{"compound": "bilayer of GaSe-type GaInS2 (S-Ga-In-S from the bottom) on SnS2 in AbC AbbA stacking", "system": "stacking written from the bottom layer up, anion sites capitalized, lattice mismatch fully accommodated by strain", "method": "HSE06 on r2SCAN+rVV10 geometries", "remark": "not checked against measurements", "E_VBM − E_vac (top-side vacuum, k at 0.28 of Γ→K) [eV]": -7.116, "proportion of the valence-band-edge state localised in layer 1 from the bottom [%]": 8, "proportion of the valence-band-edge state localised in layer 2 from the bottom [%]": 92, "M-point conduction-band minimum (CBM) measured from the upper-surface vacuum level [eV]": -5.428, "contribution of layer 1 from the bottom to the conduction band minimum [%]": 98, "contribution of layer 2 from the bottom to the conduction band minimum [%]": 2}
{"compound": "an α-In2Se3-type monolayer of Al2SeTe2 (Se-Al-Te-Al-Te from the bottom)", "system": "relaxed from a polar start, fourfold metal below and sixfold above", "method": "PBEsol with spin-orbit coupling", "remark": "not checked against measurements; rough, as the gap is nearly or fully closed; another form is lower than the polar one", "VBM at Γ relative to the vacuum level above [eV]": -5.087, "Γ-point CB edge position vs. top vacuum level [eV]": -5.019}